Calculations on Pt2Au (P-3m1) with DFT (r2SCAN) yield a ⟨ε_2^inter⟩ (800–2500 nm) of 48.
Calculations on ZrTa₃Nb₄ (P4/mmm) with DFT (r2SCAN) yield an unscreened free-electron (Drude) plasma energy of 7.46 eV, a lowest bare plasma energy over all polarisations of 7.16 eV, a first (lowest) plasmon energy of 13.54 eV, a plasmonic figure of merit −ε′/ε″ at 633 nm of 0.57, a solar energy absorption of an opaque layer of 31 % and a visible transmittance T_vis at a film thickness of 10 nm of 36 %.
Calculations on MnNi2PdN (P4/mmm) with DFT (r2SCAN) yield a Mn atomic magnetic moment μ(Mn) of 3.30 μ_B, a Ni atomic magnetic moment μ(Ni) of 0.50 μ_B, a Pd atomic magnetic moment μ(Pd) of 0.31 μ_B and a N atomic magnetic moment μ(N) of -0.07 μ_B.
With DFT (r2SCAN), we obtain for ZrAsP (Pnma) a reflection dip wavelength λ_dip of 740 nm and a reflectance at the dip of 48 %.